SiO2 (C2/c), (010) biaxial strain, ε = +1.6% by PBE => mean electron mass 0.55 electron masses [measured: SiO2 (amorphous): electron mass 0.5 m_e (film, tunnelling effective mass, thermally grown thin oxide, Fowler-Nordheim tunnelling)]